DFT results

Compound, Space group, System, Method, Remark, Result
BaTeO4, "I41/a, tetragonal", -, DFT-PBE, doubtful, mean Te–neighbor distance (4 nearest neighbors) 1.837 Å
ordered Sn0.25Si0.25Ge0.5SSe, "Pm, monoclinic", "neutral Sn-on-S antisite (next to 2 Ge and 1 Si), 24-atom cell, from the pure elements", r2SCAN+rVV10, doubtful: it includes the strain energy of another functional's geometry, defect formation energy 0.81 eV
TaMoC2(100) surface, "Imm2, orthorhombic", 8.8 Å film, DFT-PBEsol, -, surface energy γ 3.18 J/m²
Sc2O3(100) surface, "C2/m, monoclinic", 5.6 Å film, DFT-PBEsol, -, VBM depth below vacuum 6.39 eV
Sc2Nb2AuAg(010) surface, "Cm, monoclinic", 6.1 Å film, DFT-PBE, -, workfunction 3.64 eV
InScZnO4, R3m, "(11-20) surface, 6.8 Å film", DFT-PBE, doubtful: it includes the strain energy of another functional's geometry, surface energy γ 1.10 J/m²
C54 TiSi2, Fddd, "Mo substituting for Ti, 1 in 12", optB88-vdW, -, electronic DOS in a window of about ±0.4 eV centered on the Fermi energy 0.336 states/eV per atom
InBN2, P-4m2, -, r2SCAN+D3(BJ), -, calculated E_gap 1.12 eV
BaCdSbF, P4/nmm, "(100) surface, 9.1 Å film", DFT-r2SCAN, -, calculated E_gap 1.06 eV
Mg, Fm-3m, "(311) surface, 5.4 Å film", DFT-r2SCAN, -, mean distance to the closest neighbouring atom 3.036 Å; film thickness t from the outermost nuclear positions 3.650 Å; minimum distance between any two atoms 3.036 Å
LaScAs2O8, "I-4m2, tetragonal", -, DFT-PBE, -, ρ 4.627 g/cm³; mean distance to the closest neighbouring atom 1.829 Å; lattice constant a 7.226 Å; lattice parameter c 6.346 Å; mean La–neighbor distance (8 nearest neighbors) 2.455 Å; mean Sc–neighbor distance (8 nearest neighbors) 2.329 Å
In3PSb2, "Imm2, orthorhombic", -, DFT-PBEsol, without LO-TO splitting, ω_max(Γ) 304 cm^-1
GeSiO4, I-4, "Sb substituting for Ge, 1 in 5", DFT-PBEsol, doubtful, ΔE_sub 2.47 eV
AuAlGa(110) surface, "F-43m, cubic", 4.3 Å film, r2SCAN+D3(BJ), -, workfunction 4.58 eV
ordered GeS0.5Se0.5, "Pmc21, orthorhombic", "2D sheet, 2 layers", DFT-r2SCAN, -, conduction band minimum below the vacuum level 3.45 eV
Ta2NbCN2(010) surface, "Amm2, orthorhombic", 9.2 Å film, DFT (LDA), -, electronic DOS in a window of about ±0.2 eV centered on the Fermi energy 0.503 states/eV per atom